| formula | system | method | remark | ¹¹⁵In nuclear quadrupole coupling constant (C_Q) [MHz] |
|---|---|---|---|---|
| amorphous InGaZnO4 | In atom (bonded to 5 O at 2.00 to 2.25 Å), defect-free, quenched sample 7 | LAK on r2SCAN geometries | such values missed their lab check, which had only other elements; a learned potential made the glass; the sign means little, as η is near 1 | -142 |